Al5N3As2 [C2] / PET-OMat-S+D3(BJ) (machine-learned potential) / volume per atom 14.2 Å3/atom
RuRbCsCl4Br2 [I-4m2] / rMS-RPBEl / volume per atom 37.6 Å3/atom
SnAg2Se2Te [Cmc21] / PET-OMAD-S (machine-learned potential) / volume per atom 28.7 Å3/atom
Mg2Au3Cu [Cmmm] / PET-MAD-S 1.6 (machine-learned potential) / volume per atom 16.5 Å3/atom
CuPd8Ge2 [Immm] / r²SCAN / volume per atom 14.8 Å3/atom
Pt3PdCo8Ni4 [P3m1] / PET-OMat-S (machine-learned potential) / volume per atom 12.3 Å3/atom
AuScBaTe3 [Cmcm] / optPBE-vdW / volume per atom 31.1 Å3/atom
Co6NiMnB4 [Amm2] / MACE-MPA-0 (machine-learned potential) / volume per atom 8.7 Å3/atom
Cd4Sr2CaBa [Pm] / GGA-PBEsol / volume per atom 35.8 Å3/atom
PdRhLaSbAs [P4/nmm] / r²SCAN / volume per atom 20.7 Å3/atom
Hf2Au3 [P4/nmm] / MACE-MPA-0 (machine-learned potential) / volume per atom 18.9 Å3/atom
La2Ni3PtSi3Ge [P-4m2] / HSE / volume per atom 16.7 Å3/atom
Ba3SrPt8Ge2Sb6 [Fmm2] / SevenNet-l3i5 (machine-learned potential) / volume per atom 24.0 Å3/atom
YFBr2 [Immm] / rVV10 / volume per atom 28.4 Å3/atom
CdCaBaPAs [Cmc21] / PET-MAD-S 1.6 (machine-learned potential) / volume per atom 27.5 Å3/atom
Cu8Au2Ge [C2/m] / r2SCAN+SOC / volume per atom 13.6 Å3/atom
AuRhAg2 [Cmmm] / r²SCAN / volume per atom 16.5 Å3/atom
SnAlAgSe4 [Imma] / SevenNet-0 (machine-learned potential) / volume per atom 24.8 Å3/atom
Ba2SrZr2PbO9 [P-3m1] / MACE-MPA-0 (machine-learned potential) / volume per atom 15.5 Å3/atom
AlTi3Rh6Ir6 [Fmm2] / HSE / volume per atom 13.9 Å3/atom
CaMg2Cu2 [P-1] / HSE12s / volume per atom 22.2 Å3/atom
Na2MnBr2Cl2 [Pmm2] / HSE / volume per atom 27.2 Å3/atom
Mn3NbTaTi [I4/mmm] / MACE-MPA-0 (machine-learned potential) / volume per atom 14.0 Å3/atom
Ir2Sr4O9 [P-3m1] / MACE-MPA-0 (machine-learned potential) / volume per atom 15.0 Å3/atom